Simulation summary

Calculations on an ordered monolayer of the thiol C4H10S (R-SH → RS* + ½ H2, R = butyl) on pristine W(110) (molecular coverage 4.04 nm⁻², 2 per periodic cell) with BEEF-vdW on rev-vdW-DF2 geometries (remark: this kind of calculation missed its lab check; such changes were mostly too negative) yield a work function difference (coated minus uncoated) of -2.06 eV.
With rev-vdW-DF2, we obtain for an ordered monolayer of the thiol C12H26S (R-SH → RS* + H*, R = dodecyl, H* on a surface anion) on bare (101)-oriented anatase TiO$_{2}$ substrate (molecular coverage 3.45 nm⁻², 2 per periodic cell) (remark: this kind of calculation missed its lab check; such changes were mostly too negative; protons moved, so the layer isn't quite the equation's product) a WF shift vs. uncoated substrate (flat-band vacuum-level step) of -1.62 eV.
Calculations on an ordered monolayer of the thiol C2H6S (R-SH → RS* + ½ H2, R = ethyl) on pristine Mo(110) (molecular coverage 4.09 nm⁻², 2 per periodic cell) with optB88-vdW on rev-vdW-DF2 geometries (remark: this kind of calculation missed its lab check; such changes were mostly too negative; noisy by about 0.05 eV) yield a work function difference (coated minus uncoated) of -1.86 eV.
With optB88-vdW on rev-vdW-DF2 geometries, we obtain for an ordered monolayer of the phosphonic acid C11H25O3P (R-PO(OH)2 → RPO3H* + H*, R = undecyl, H* on a surface anion) on bare ($\bar{1}$11)-oriented monoclinic ZrO$_{2}$ surface (molecular coverage 4.51 nm⁻², 2 per periodic cell) (remark: this kind of calculation missed its lab check; such changes were mostly too negative; a proton has passed between the heads, so the equation gives their average form) a WF shift vs. uncoated substrate (flat-band vacuum-level step) of -0.82 eV.
Calculations on an ordered monolayer of the silanetriol C11H24O3Si (O-H* + R-Si(OH)3 → O-Si(OH)2R* + H2O, R = undec-10-enyl) on α-quartz SiO2(0001) with 9.7 geminal silanols per nm² (3.25 molecules per nm², 2 per cell) with r2SCAN+rVV10 on rev-vdW-DF2 geometries (remark: this kind of calculation missed its lab check; such changes were mostly too negative; the silanes aren't cross-linked; includes a rearrangement of the surface) yield a WF shift vs. uncoated substrate (flat-band vacuum-level step) of -0.54 eV.
Calculations on an ordered monolayer of the thiol C8H18S (R-SH → RS* + H*, R = octyl, H* on a surface anion) on bare ($\bar{1}$11)-oriented monoclinic HfO$_{2}$ surface (molecular coverage 2.29 nm⁻², 1 per periodic cell) with r2SCAN+rVV10 on rev-vdW-DF2 geometries (remark: this kind of calculation missed its lab check; such changes were mostly too negative) yield a WF shift vs. uncoated substrate (flat-band vacuum-level step) of -0.86 eV.
Calculations on an ordered monolayer of the phosphonic acid C6H6F9O3P (R-PO(OH)2 → RPO3H* + H*, R = 1H,1H,2H,2H-perfluorohexyl, H* on a surface anion) on bare (0001)-oriented α-Al$_{2}$O$_{3}$ substrate (molecular coverage 2.56 nm⁻², 1 per periodic cell) with rev-vdW-DF2 (remark: this kind of calculation missed its lab check; such changes were mostly too negative; protons moved, so the layer isn't quite the equation's product; includes a rearrangement of the surface) yield a WF shift vs. uncoated substrate (flat-band vacuum-level step) of 0.47 eV.
With BEEF-vdW on rev-vdW-DF2 geometries, we obtain for an ordered monolayer of the carboxylic acid C13H26O2 (R-COOH → RCOO* + ½ H2, R = dodecyl) on bare Au(111) (4.58 molecules per nm², 1 per cell) (remark: this kind of calculation missed its lab check; such changes were mostly too negative; without the herringbone reconstruction) a work function difference (coated minus uncoated) of -0.62 eV.
Calculations on an ordered monolayer of the amine C8H19N (R-NH2 → RNH2*, R = octyl) on pristine Cu(111) (molecular coverage 4.55 nm⁻², 1 per periodic cell) with rev-vdW-DF2 (remark: this kind of calculation missed its lab check; such changes were mostly too negative) yield a work function difference (coated minus uncoated) of -2.81 eV.
With r2SCAN+rVV10 on rev-vdW-DF2 geometries, we obtain for an ordered monolayer of the sulfonic acid C12H26O3S (R-SO3H → RSO3* + H*, R = dodecyl, H* on a surface anion) on adsorbate-free Cu$_{2}$O(111) (molecular coverage 4.84 nm⁻², 3 per periodic cell) (remark: this kind of calculation missed its lab check; such changes were mostly too negative; a non-stoichiometric surface may be more stable; not every molecule is bonded to the surface; protons moved, so the layer isn't quite the equation's product; includes a rearrangement of the surface) a WF shift vs. uncoated substrate (flat-band vacuum-level step) of -0.41 eV.
With r2SCAN+rVV10 on rev-vdW-DF2 geometries, we obtain for an ordered monolayer of the phosphonic acid C8H19O3P (R-PO(OH)2 → RPO3* + H2, R = octyl) on pristine Co(0001) (molecular coverage 3.17 nm⁻², 1 per periodic cell) (remark: this kind of calculation missed its lab check; such changes were mostly too negative) a work function difference (coated minus uncoated) of -1.18 eV.
With optB88-vdW on rev-vdW-DF2 geometries, we obtain for an ordered monolayer of the thiol C12H26S (R-SH → RS* + H*, R = dodecyl, H* on a surface anion) on adsorbate-free GaN(10$\bar{1}$0) (molecular coverage 2.43 nm⁻², 2 per periodic cell) (remark: this kind of calculation missed its lab check; such changes were mostly too negative) a WF shift vs. uncoated substrate (flat-band vacuum-level step) of -0.36 eV.
Calculations on an ordered monolayer of the thiol C18H38S (R-SH → RS* + H*, R = octadecyl, H* on a surface anion) on bare AlN(10-10) (2.59 molecules per nm², 2 per cell) with r2SCAN+rVV10 on rev-vdW-DF2 geometries (remark: this kind of calculation missed its lab check; such changes were mostly too negative) yield a WF shift vs. uncoated substrate (flat-band vacuum-level step) of -0.67 eV.
Calculations on an ordered monolayer of the alkyne C12H5F17 (Si-H* + R-C≡CH → Si-CH=CHR*, R = 1H,1H,2H,2H-perfluorodecyl) on dimerized Si(100)-(2×1) with each dimer atom's dangling bond saturated by one H (molecular coverage 3.38 nm⁻², 2 per periodic cell) with r2SCAN+rVV10 on rev-vdW-DF2 geometries (remark: this kind of calculation missed its lab check; such changes were mostly too negative) yield a WF shift vs. uncoated substrate (flat-band vacuum-level step) of 0.80 eV.
With optB88-vdW on rev-vdW-DF2 geometries, we obtain for an ordered monolayer of the thiol C6H6S (R-SH → RS* + ½ H2, R = phenyl) on pristine Pt(111) (molecular coverage 3.75 nm⁻², 1 per periodic cell) (remark: this kind of calculation missed its lab check; such changes were mostly too negative; noisy by about 0.05 eV) a work function difference (coated minus uncoated) of -1.93 eV.
With optB88-vdW on rev-vdW-DF2 geometries, we obtain for an ordered monolayer of the carboxylic acid C13H26O2 (R-COOH → RCOO* + ½ H2, R = dodecyl) on adsorbate-free TiN(100) (molecular coverage 3.74 nm⁻², 1 per periodic cell) (remark: this kind of calculation missed its lab check; such changes were mostly too negative; noisy by about 0.05 eV) a work function difference (coated minus uncoated) of 0.21 eV.